DFT results

## Hf interstitial defect in the vicinity of the monoclinic HfO2(001)/a-SiO2 interface, 1.1 Å into the amorphous SiO2 from interface 2, bonded to 5 O at charge +4, bonded to 6 O at charge -2
HSE06 results
remark: one site in one model; includes a wider rearrangement of the stack; the defect moves or rebonds away from this site; not converged with the cell's size; this method missed its lab check
CTL (+4/+2) relative to the m-HfO2 VBM: 3.20 eV
E_CBM(monoclinic HfO2) − ε(+4/+2): 2.48 eV
(+4/+2) charge transition level above the VBM of amorphous SiO2: 3.81 eV
(+4/+2) charge transition level below the CBM of amorphous SiO2: 3.66 eV